Simulation summary

Q: What does B2GP-PLYP-D3(BJ)//ωB97X-D3(BJ) give for the gas-phase dissociative ionization e⁻ + triaz → (CH3)2CHNNN⁺ + iPr + 2 e⁻ (parent molecule: the neutral radical of the 1,3-diisopropyltriazenido ligand) (remark: not checked against measurements)?
A: The 0 K thermochemical threshold energy is 9.83 eV.

Task: estimate the r²SCAN-D4//ωB97X-D3(BJ) result for the gas-phase dissociative ionization e⁻ + Ru(PhEt)(C4H6) → Ru(C4H6)⁺ + PhEt + 2 e⁻ (PhEt: ethylbenzene, ligand: butadiene) (remark: not checked against measurements).
Answer: 0 K thermochemical threshold energy 9.48 eV

Q: What does CCSD(T)//ωB97X-D3(BJ) give for dissociative electron attachment to gas-phase AlH$_{2}$(CF$_{3}$) yielding H⁻ and AlH(CF$_{3}$) (remark: not checked against measurements)?
A: The 0 K thermochemical threshold energy is 2.87 eV.

Task: estimate the PBE0-D3(BJ)//ωB97X-D3(BJ) result for the gas-phase dissociative ionization e⁻ + SiH3(dmae) → SiH2(dmae) + H⁺ + 2 e⁻ (dmae: 2-dimethylaminoethoxo) (remark: not checked against measurements).
Answer: 0 K thermochemical threshold energy 17.24 eV

Task: estimate the B2GP-PLYP-D3(BJ)//ωB97X-D3(BJ) result for the gas-phase ion-pair formation e⁻ + Ga(NEt2)2 → Ga(NEt2)⁺ + NEt2⁻ + e⁻ (remark: not checked against measurements).
Answer: 0 K thermochemical threshold energy 7.67 eV

Q: What does PBE0-D3(BJ)//ωB97X-D3(BJ) give for the gas-phase dissociative electron attachment e⁻ + tfac → CH3C(O)CHCCF3 + O⁻ (parent molecule: the neutral radical of the trifluoroacetylacetonato ligand) (remark: not checked against measurements)?
A: The 0 K thermochemical threshold energy is 4.07 eV.

Task: estimate the CCSD(T)//ωB97X-D3(BJ) result for the gas-phase dissociative ionization e⁻ + InMe2(vinyl) → InMe2 + C2H3⁺ + 2 e⁻ (remark: not checked against measurements).
Answer: 0 K thermochemical threshold energy 11.73 eV

Q: What does ωB97M-V//ωB97X-D3(BJ) give for the gas-phase dissociative electron attachment e⁻ + iPr-amd → CH3CHNC(CH3)NCH(CH3)2 + CH3⁻ (parent molecule: the neutral radical of the N,N'-diisopropylacetamidinato ligand) (remark: not checked against measurements)?
A: The 0 K thermochemical threshold energy is 1.02 eV.